Calculated properties

| Formula | Symmetry | Case | Theory | Remark | Result |
|---|---|---|---|---|---|
| Ba<sub>2</sub>LaInO<sub>5</sub> | No. 36 | CB electrons | HSE06+SOC | - | S at carrier concentration 1e+18 cm⁻³ and T = 900 K -524 μV/K; S at carrier concentration 1e+19 cm⁻³ and T = 900 K -328 μV/K; S at carrier concentration 1e+20 cm⁻³ and T = 900 K -148 μV/K |
| Sr<sub>6</sub>P<sub>3</sub>N | No. 148 | CB electrons | r²SCAN+SOC | - | S at carrier concentration 1e+18 cm⁻³ and T = 900 K -472 μV/K; S at carrier concentration 1e+19 cm⁻³ and T = 900 K -279 μV/K; S at carrier concentration 1e+20 cm⁻³ and T = 900 K -113 μV/K |
| BaSi<sub>7</sub>N<sub>10</sub> | No. 7 | hole carriers | HSE06+SOC | - | S at carrier concentration 1e+18 cm⁻³ and T = 900 K 764 μV/K; S at carrier concentration 1e+19 cm⁻³ and T = 900 K 566 μV/K; S at carrier concentration 1e+20 cm⁻³ and T = 900 K 368 μV/K; S at carrier concentration 1e+21 cm⁻³ and T = 900 K 170 μV/K |
| ScWN<sub>3</sub> | No. 11 | hole carriers | r²SCAN+SOC | - | S at carrier concentration 1e+18 cm⁻³ and T = 900 K 808 μV/K; S at carrier concentration 1e+19 cm⁻³ and T = 900 K 610 μV/K; S at carrier concentration 1e+20 cm⁻³ and T = 900 K 412 μV/K; S at carrier concentration 1e+21 cm⁻³ and T = 900 K 220 μV/K |
| Ti<sub>3</sub>Sn<sub>7</sub>O<sub>20</sub> | No. 65 | hole carriers | HSE06+SOC | - | S at carrier concentration 1e+18 cm⁻³ and T = 900 K 697 μV/K; S at carrier concentration 1e+19 cm⁻³ and T = 900 K 499 μV/K; S at carrier concentration 1e+20 cm⁻³ and T = 900 K 304 μV/K; S at carrier concentration 1e+21 cm⁻³ and T = 900 K 131 μV/K |
| CaYCuSe<sub>2</sub>S | No. 63 | CB electrons | r²SCAN+SOC | - | S at carrier concentration 1e+18 cm⁻³ and T = 900 K -598 μV/K; S at carrier concentration 1e+19 cm⁻³ and T = 900 K -402 μV/K; S at carrier concentration 1e+20 cm⁻³ and T = 900 K -212 μV/K; S at carrier concentration 1e+21 cm⁻³ and T = 900 K -70 μV/K |
| luzonite-type InGa<sub>3</sub>N<sub>4</sub> | - | hole carriers | r²SCAN+SOC | - | S at carrier concentration 1e+18 cm⁻³ and T = 900 K 794 μV/K; S at carrier concentration 1e+19 cm⁻³ and T = 900 K 598 μV/K; S at carrier concentration 1e+20 cm⁻³ and T = 900 K 400 μV/K; S at carrier concentration 1e+21 cm⁻³ and T = 900 K 207 μV/K |
| cubic Ba<sub>2</sub>BiTaO<sub>6</sub> | - | CB electrons | r²SCAN+SOC | - | S at carrier concentration 1e+18 cm⁻³ and T = 900 K -704 μV/K; S at carrier concentration 1e+19 cm⁻³ and T = 900 K -506 μV/K; S at carrier concentration 1e+20 cm⁻³ and T = 900 K -311 μV/K; S at carrier concentration 1e+21 cm⁻³ and T = 900 K -137 μV/K |
| GaAs | No. 136 | hole carriers | r²SCAN+SOC | The undoped crystal's own electrons and holes change the coefficient by 10 μV/K or more up to 10¹⁸ per cm³ at 900 K, and the second set's often at heavier doping and lower temperature too. Those values hang on the gap, and on giving electrons and holes the same relaxation time. r2SCAN usually makes a gap too narrow. HSE06 gives these bands a gap of 1.24 eV | S at carrier concentration 1e+18 cm⁻³ and T = 900 K 540 μV/K; S at carrier concentration 1e+19 cm⁻³ and T = 900 K 420 μV/K; S at carrier concentration 1e+20 cm⁻³ and T = 900 K 234 μV/K; S at carrier concentration 1e+21 cm⁻³ and T = 900 K 106 μV/K |
| Sr<sub>2</sub>GeF<sub>8</sub> | No. 12 | CB electrons | HSE06+SOC | - | S at carrier concentration 1e+18 cm⁻³ and T = 900 K -583 μV/K; S at carrier concentration 1e+19 cm⁻³ and T = 900 K -386 μV/K; S at carrier concentration 1e+20 cm⁻³ and T = 900 K -197 μV/K; S at carrier concentration 1e+21 cm⁻³ and T = 900 K -62 μV/K |
| CdZnSi<sub>2</sub>P<sub>4</sub> | No. 82 | hole carriers | HSE06+SOC | - | S at carrier concentration 1e+18 cm⁻³ and T = 900 K 739 μV/K; S at carrier concentration 1e+19 cm⁻³ and T = 900 K 541 μV/K; S at carrier concentration 1e+20 cm⁻³ and T = 900 K 346 μV/K; S at carrier concentration 1e+21 cm⁻³ and T = 900 K 168 μV/K |
| La<sub>2</sub>SiO<sub>5</sub> | No. 15 | hole carriers | HSE06+SOC | - | S at carrier concentration 1e+18 cm⁻³ and T = 900 K 743 μV/K; S at carrier concentration 1e+19 cm⁻³ and T = 900 K 545 μV/K; S at carrier concentration 1e+20 cm⁻³ and T = 900 K 346 μV/K; S at carrier concentration 1e+21 cm⁻³ and T = 900 K 148 μV/K |
| Na<sub>14</sub>Cd<sub>2</sub>O<sub>9</sub> | No. 147 | hole carriers | HSE06+SOC | The holes are so heavy that they may hop rather than move in bands, which the calculation assumes | S at carrier concentration 1e+18 cm⁻³ and T = 900 K 934 μV/K; S at carrier concentration 1e+19 cm⁻³ and T = 900 K 736 μV/K; S at carrier concentration 1e+20 cm⁻³ and T = 900 K 537 μV/K; S at carrier concentration 1e+21 cm⁻³ and T = 900 K 339 μV/K |
| LiBeN | No. 14 | CB electrons | HSE06+SOC | - | S at carrier concentration 1e+18 cm⁻³ and T = 900 K -570 μV/K; S at carrier concentration 1e+19 cm⁻³ and T = 900 K -372 μV/K; S at carrier concentration 1e+20 cm⁻³ and T = 900 K -186 μV/K |
| Ba4Mg(CN2)4F2 | P21/c | holes | r²SCAN+SOC | - | S at carrier concentration 1e+18 cm⁻³ and T = 900 K 742 μV/K; S at carrier concentration 1e+19 cm⁻³ and T = 900 K 544 μV/K; S at carrier concentration 1e+20 cm⁻³ and T = 900 K 346 μV/K; S at carrier concentration 1e+21 cm⁻³ and T = 900 K 151 μV/K |
| C16H16CdN6O8 | P-1 | holes | HSE06+SOC | - | S at carrier concentration 1e+18 cm⁻³ and T = 900 K 733 μV/K; S at carrier concentration 1e+19 cm⁻³ and T = 900 K 534 μV/K; S at carrier concentration 1e+20 cm⁻³ and T = 900 K 335 μV/K; S at carrier concentration 1e+21 cm⁻³ and T = 900 K 122 μV/K |